Simulation summary

PBEsol ΔSCF on r2SCAN+rVV10 geometries predicts that a C atom (bonded to 3 H and C) of intact adsorbed Si(nPr)(OMe)3 on dried amorphous SiO2, with strained, exposed Si and 1.4 free OH per nm² (coverage 0.69 per nm²) (remark: not checked against measurements; one small patch, and a learned potential made the glass; the surface is metastable, as it has a lower form) has a core-level C 1s binding-energy shift (relative to C bonded to 3 H and C in gaseous Si(nPr)(OMe)3) of 0.54 eV.
harmonic transition-state theory on rev-vdW-DF2 predicts that I atom transfer from adsorbed AlH(CH<sub>3</sub>)I to the Al-terminated θ-CuAl<sub>2</sub>(001) surface, leaving AlH(CH<sub>3</sub>)* (remark: this method missed its lab check on barriers; an earlier saddle may be higher) has a log10 of the forward rate constant in s⁻¹ at 200 °C of 10.9, a log10 of the forward rate constant in s⁻¹ at 300 °C of 11.2, a log10 of the forward rate constant in s⁻¹ at 400 °C of 11.3, a log10 of the reverse rate constant in s⁻¹ at 300 °C, per site at unit coverages of 11.7 and a log10 of the reactive sticking coefficient at 300 °C of 0.0.
harmonic transition-state theory on rev-vdW-DF2 predicts that the reaction Mo(CH2CHCH2)Cp(CO)2* → Mo(CH2CHCH2)(CO)2* + (Cp)* on Mo(110) precovered with 11.4 H per nm² (cell cross-section 1.75 nm^2) (remark: this method missed its lab check on clean surfaces' barriers; an adsorbed state may be short-lived; a lower path may have been missed; only an estimate, as no saddle converged; may be too fast, as any rise to the separated fragments isn't counted; DFT didn't follow the whole path) has a log10 of the forward rate constant in s⁻¹ at 200 °C of -22.9, a log10 of the forward rate constant in s⁻¹ at 300 °C of -16.4 and a log10 of the forward rate constant in s⁻¹ at 400 °C of -11.9.
r²SCAN predicts that cleavage along the (110) plane of In (No. 139) (body-centred tetragonal structure, cut between atomic planes 2.28 Å apart) (remark: in r2SCAN the structure is unstable, or nearly so, even before it's strained) has an unrelaxed separation energy at an opening displacement of 0.15 Å of 0.019 J/m^2, an unrelaxed separation energy at an opening displacement of 0.3 Å of 0.068 J/m^2, an unrelaxed separation energy at an opening displacement of 0.45 Å of 0.133 J/m^2, an unrelaxed separation energy at an opening displacement of 0.6 Å of 0.205 J/m^2, an unrelaxed separation energy at an opening displacement of 0.8 Å of 0.298 J/m^2 and an unrelaxed separation energy at an opening displacement of 1.05 Å of 0.405 J/m^2.
harmonic transition-state theory on RPBE//rev-vdW-DF2 gives scission of CH<sub>3</sub>C(CH)O* into CH<sub>3</sub>C(C)O* and H* on Si-terminated MnP-type RhSi(011) (cell axes ordered b < a < c) a log10 of the forward rate constant in s⁻¹ at 200 °C of -1.5, a log10 of the forward rate constant in s⁻¹ at 300 °C of 1.1, a log10 of the forward rate constant in s⁻¹ at 400 °C of 2.9 and a log10 of the reverse rate constant in s⁻¹ at 300 °C, per site at unit coverages of 7.1.
LAK on r2SCAN geometries predicts that an O atom (bonded to 1 In and 3 Zn; 3.81 Å from the defect) at an O vacancy (charge 0; the missing O was bonded to 4 Zn; nearest metals Zn at 1.7 Å, Zn at 1.9 Å, Zn at 1.9 Å, Zn at 3.0 Å and In at 3.4 Å) in amorphous indium gallium zinc oxide with an atomic ratio of In:Ga:Zn = 1:1:4 (remark: such values missed their lab check; a learned potential made the glass) has an oxygen-17 quadrupolar coupling C_Q of -2.75 MHz.
r2SCAN+rVV10 predicts that gallium-doped ZrO<sub>2</sub>, monoclinic P21/c polymorph, 12.5% cation-site substitution, 3.12% of O sites vacant as compensation (epitaxial constraint: polar phase (001), biaxial strain +2%, orientation of lowest energy for this phase, 1 SQS, Zr<sub>28</sub>Ga<sub>4</sub>O<sub>62</sub>) (remark: not checked against measurements) has a smallest pseudocubic lattice constant of 5.088 Å, a length of the middle pseudocubic axis of 5.144 Å and a largest of the three pseudocubic cell lengths of 5.367 Å.
r2SCAN with semicore states gives an O atom (bonded to 2 Ga and 1 Zn at 1.81 to 2.00 Å) in low-density a-InGaZnO<sub>4</sub> model with ρ = 4.75 g·cm⁻³ (defect-free, melt-quenched sample 8) (remark: such values missed their lab check; a learned potential made the glass) an oxygen-17 quadrupolar coupling C_Q of 4.95 MHz.
r²SCAN predicts that an O atom (bonded to 2 In and 2 Ga; 3.24 Å from the defect) at interstitial H (charge -1; as a hydroxyl; nearest metals In at 2.8 Å, In at 2.8 Å, In at 2.9 Å, In at 3.0 Å and In at 3.1 Å) in amorphous indium gallium zinc oxide with an atomic ratio of In:Ga:Zn = 2:1:1 (remark: such values missed their lab check; a learned potential made the glass; it may ionize in a larger cell; metals trap two of the electrons, and in HSE06 such forms are almost never as stable as charge +1; includes a lasting rearrangement of the glass) has an oxygen-17 quadrupolar coupling C_Q of 4.16 MHz and an asymmetry parameter of the nuclear quadrupole interaction of 0.81.
transition-state theory on ωB97M(2)//PBE0-D3(BJ) predicts that the gas-phase reaction TeBr2 + NH3 → TeBr(NH2) + HBr (remark: not checked against measurements; the barrier from the reactants' complex may be much higher) has a log10 of the effective first-order rate constant in s⁻¹ for 100 Pa of coreactant at 200 °C of -10.1, a log10 of the effective first-order rate constant in s⁻¹ for 100 Pa of coreactant at 300 °C of -7.9 and a log10 of the effective first-order rate constant in s⁻¹ for 100 Pa of coreactant at 400 °C of -6.3.
r²SCAN gives an O atom (bonded to 3 Ga and 1 Zn; 2.64 Å from the defect) at an O vacancy holding one H (charge +1; as H on metal; the missing O was bonded to 3 Ga; nearest metals Ga at 1.9 Å, Ga at 2.3 Å, Ga at 2.3 Å, Zn at 2.5 Å and Ga at 3.4 Å) in amorphous indium gallium zinc oxide with an atomic ratio of In:Ga:Zn = 1:2:1 (remark: such values missed their lab check; a learned potential made the glass) an oxygen-17 quadrupolar coupling C_Q of 3.52 MHz and an asymmetry parameter of the nuclear quadrupole interaction of 0.30.
r²SCAN gives N replacing O in the TiN(001)/m-ZrO<sub>2</sub>(010)/TiN(001) stack with 5.5 additional O per square nanometre (interface #1, 7.3 Å from the electrode's outermost atomic layer, in the monoclinic phase of ZrO<sub>2</sub>, CN = 3 (Zr), 9.2×10¹³/cm²) (remark: one site in one model; not checked against measurements) an E<sub>f</sub>(E<sub>F</sub>,electrode) relative to molecular N<sub>2</sub> and molecular O<sub>2</sub> of 4.15 eV.
r2SCAN with HSE06 band edges + a polaron self-interaction correction predicts that W substituting for In (W<sub>In</sub>) in bixbyite In<sub>2</sub>O<sub>3</sub> (24d Wyckoff site, 6 O neighbors at an average of 2.19 Å, most favourable growth conditions, Δμ_W = -0.2 eV and Δμ_In = -0.02 eV relative to the elemental phases) (remark: a lower state may be missing; not checked against measurements) has an E<sub>f</sub>(q = +2, E<sub>F</sub> = E<sub>VBM</sub>) of -5.70 eV.
HSE gives W on Ga's site in β-Ga2O3 (C2/m) (on the Ga site with 6 O neighbours at a mean 2.00 Å, net spin 1 μB at charge +2 and 2 μB at charge +1) (remark: the carrier changes its orbital on the way; the host also self-traps holes; from an extrapolated curve; such barriers missed their lab check, and real ones can be far lower) a classical hole capture barrier at charge +1 from the configuration coordinate diagram of 1.05 eV.
PBE0-D3(BJ)//ωB97X-D3(BJ) predicts that dissociative electron capture by gaseous Nb(SH)<sub>2</sub> to form the Nb(SH)⁻ anion and neutral SH (remark: not checked against measurements; a ground state's spin is unsure) has a 0 K thermochemical threshold energy of 2.91 eV.
r2SCAN+rVV10 predicts that O vacancy near the amorphous SiO<sub>2</sub>/amorphous InGaZnO<sub>4</sub> interface (6.4 Å into the amorphous InGaZnO4 from interface 1, total charge 0, reaction: the O vacancy + H2 → 2 H on its cations) (remark: one path at one site in one model; may include a change elsewhere in the stack; not checked against measurements) has a transition-state energy relative to the isolated neutral site and gas-phase H<sub>2</sub> of 1.30 eV and a final-state energy on the reaction path, measured from the unreacted neutral site and isolated H<sub>2</sub> of 0.03 eV.